Calculated properties

compound; system; method; remark; result
reaction MoCp(CO)2(NO)* + H* → Mo(CO)2(NO)* + CpH* on Mo(110) precovered with 4.6 H per nm²; 1.75 nm² surface supercell; harmonic transition-state theory on rev-vdW-DF2; "this method missed its lab check on clean surfaces' barriers; the barrier may be too high, as the path starts above the reactants' lowest state; the path may rise further; only an estimate, as no saddle converged; may be too fast, as any rise to the separated fragments isn't counted; further bonds break past the saddle"; "log10 of the forward rate constant in s⁻¹ at 200 °C, per site at unit coverages -21.5; log10 of the forward rate constant in s⁻¹ at 300 °C, per site at unit coverages -15.0; log10 of the forward rate constant in s⁻¹ at 400 °C, per site at unit coverages -10.4"
bare monoclinic ZrO2(-111); "etch step *Zr + *OH + HF(g) → *Zr-F + H2O(g) (HF turning OH into H2O; once the site has reacted with 1 HF), 1.33 nm² cell"; r²SCAN+rVV10; -; equilibrium length of the newly formed Zr-F bond in the optimized product structure 2.15 Å
Ir 4-atom cluster on α-cristobalite SiO2(101) with 4.9 Cl per square nanometre; most stable configuration found, no reaction with the surface; HSE06+D3(BJ)//r²SCAN+rVV10; "the same calculation in r2SCAN+rVV10 missed its lab check; a much lower form may have been missed; rests on an intact structure that is metastable against reacting with the surface; the heaped form may be barely stable, or a saddle"; "per-atom dissociation energy of the supported cluster into isolated adatoms 1.70 eV; average binding energy per atom of the supported cluster, free-atom reference (positive = bound) 3.25 eV; binding energy relative to separate adsorbed clusters of 2 and 2 atoms (positive if bound) 3.43 eV"
a single O adatom on Cu(100); -; transition-state theory on r²SCAN+rVV10; this method missed its lab check on barriers; "k_hop per path along the easiest direction (T = 25 °C) 0.00096 s⁻¹; k_hop per path along the easiest direction (T = 100 °C) 1.4 s⁻¹; k_hop per path along the easiest direction (T = 250 °C) 5700 s⁻¹; k_hop per path along the easiest direction (T = 400 °C) 570000 s⁻¹"